With r²SCAN-L, we obtain for Ni2In-type Mn2Sn (ferromagnetic) (remark: doubtful: it includes the strain energy of another functional's geometry) a formation enthalpy of 0.08 eV per atom.
Calculations on Ta3 Zn1 (Pm-3n, #223) with r²SCAN yield a volume of 17.1 Å3/atom.
With mBJ, we obtain for O3 Sr1 Zn2 (Immm, #71) an electron effective mass of 0.39 mₑ.
With PBEsol, we obtain for zinc-blende magnesium telluride an elastic stiffness constant C44 of 16.42 GPa, a Poisson's ratio νH in the Hill approximation of 0.356, an isotropic aggregate VP of 3.708 km/s, a polycrystalline shear wave velocity of 1.751 km/s and a θD from elastic constants of 182.3 K.
With SCAN+rVV10, we obtain for MgHg2ZnTe4 (R3m) a formation enthalpy of -0.40 eV per atom.
Calculations on S2 Sb1 (C2/m, #12) with vdW-DF2 yield a calculated band gap of 0.95 eV.
With LDA, we obtain for Au3 Mg4 Sb1 (I4/mmm, #139) a mean density of states in a window of roughly ±0.2 eV centred on EF of 0.246 states/eV per atom.
Calculations on Co1 Rh1 Ti1 Tl1 (F-43m, #216) with SevenNet-0 (machine-learned potential) yield a formation enthalpy of -0.21 eV per atom.
Calculations on Co1 Ru3 (Imm2, #44) with PBEsol yield a compression modulus of 320 GPa.
Calculations on IrAlO4 (Pmmm) (Pmmm order with 0% unlike pairs) with HSE06 yield a net magnetization of 0.12 μB per atom.
With HSE12s, we obtain for Ca1 O6 Ru1 Sr2 (I4/m, #87) (ε_biax = -0.8% in the (001) plane) a maximum local spin moment of 1.240 μ_B, a strain energy of 1.302 meV per atom and a mean in-plane stress σ∥ (positive = tensile) of -1.972 GPa.
Calculations on C1 Si5 Sn2 (P3m1, #156) with MACE-MPA-0 (machine-learned potential) yield a volume of 20.8 Å3/atom.
Calculations on C12H4I4Se2S4 (P-1, #2) with ωB97X yield a calculated band gap of 3.46 eV.
With PBEsol+DMFT, we obtain for Ag2 Al4 Ti1 (R-3m, #166) a long-time d-shell moment in the paramagnet (maximum over sites) of 0.291 μ_B, a max. d-shell μ_inst of 1.736 μ_B and a mass enhancement m*/m of 1.184.
With r²SCAN, we obtain for La1 Ni1 (Cmcm, #63) (ε_biax = -2% in the (001) plane) a mean density of states in a window of roughly ±0.2 eV centred on EF of 0.796 states/eV per atom, a ⟨vF⟩ of 4.186 10⁵ m/s, a strain energy of 3.001 meV per atom and a mean in-plane stress σ∥ (positive = tensile) of -1.061 GPa.
Calculations on C9H9ClO3 (P21) (at 1.5 GPa) with rVV10 yield a wavenumber of the lowest-lying optical phonon at the Brillouin zone centre (negative if imaginary) of 36.82 cm⁻¹.
With PBEsol, we obtain for Al3 As1 In1 Sb3 (P3m1, #156) a volume of 29.0 Å3/atom.
Calculations on trisodium antimonate (I-43m, #217) with HSE06 yield a calculated band gap of 3.87 eV.
Calculations on Al4 Pt2 Ru1 (R3m, #160) with r²SCAN yield a calculated band gap of 0.00 eV.
With PBEsol+DMFT, we obtain for Fe2 Sb3 (R-3c, #167) (ε_biax = +1.5% in the (0001) plane) a calculated band gap of 0.00 eV.
Calculations on ReWTe4 (P-3m1) with rev-vdW-DF2 yield a unit-cell parameter a of 3.584 Å, a lattice parameter c of 27.58 Å, a D_calc of 9.528 g/cm3 and an average nearest-neighbor distance of 2.721 Å.
With SevenNet-0 (machine-learned potential), we obtain for EuAgSF (P4/nmm) (remark: without LO-TO splitting) a maximum zone-center phonon frequency (no LO-TO splitting) of 284 cm⁻¹.
With PBEsol+DMFT, we obtain for Co4 Rh5 Zn1 (P4/mmm, #123) a long-time d-shell moment in the paramagnet (maximum over sites) of 0.853 μ_B, a max. d-shell μ_inst of 1.697 μ_B and a mass enhancement m*/m of 1.966.
Calculations on C1 Ga1 Ta1 Zr1 (P-3m1, #164) with LAK (remark: doubtful: it includes the strain energy of another functional's geometry) yield a formation enthalpy of -0.66 eV per atom.
Calculations on gamma-caesium lead triiodide (Pnma, #62) (ε_biax = +1.5% in the (001) plane) with PBEsol yield a strain energy of 0.948 meV per atom and a mean in-plane stress σ∥ (positive = tensile) of 0.334 GPa.
Calculations on C2 Hf1 In2 V3 (P3m1, #156) with r²SCAN yield a mean density of states in a window of roughly ±0.2 eV centred on EF of 0.644 states/eV per atom.
Calculations on Fe2 In3 (P-3m1, #164) with r²SCAN yield a net magnetization of 0.98 μB per atom.
With PBEsol, we obtain for Ga2 Mg2 O5 (P63/mmc, #194) an εs of 12.2.
Calculations on Ag1 C2 K1 N2 (R-3m, #166) (-2% [1-100] uniaxial strain) with DD-RSH-CAM yield a calculated direct gap Eg,dir of 7.228 eV.
With LDA, we obtain for Ca2 Ga3 Hg4 Mg1 (P-4m2, #115) a mean density of states in a window of roughly ±0.2 eV centred on EF of 0.395 states/eV per atom.
Calculations on Pb3 S2 Se1 (P63/mmc, #194) with PBEsol yield an electron effective mass of 0.25 mₑ.
Calculations on Na2 Se2 Sr1 (P-3m1, #164) (ε_biax = +2% in the (11-20) plane) with PBEsol yield an electron effective mass of 0.21 mₑ.